First-principles data

| Compound | Space group | System | Method | Remark | Density of states within about 0.2 eV of the Fermi energy [states/eV per atom] |
|---|---|---|---|---|---|
| C2 Hf3 N2 Nb1 | R3m | on the lattice of Ti3NbC2N2 | r2SCAN meta-GGA | - | 0.234 |
| Nb6MoRh | Pmmm | - | DFT-LDA | doubtful: the k-mesh, or the interpolation on it, may be too coarse | 0.641 |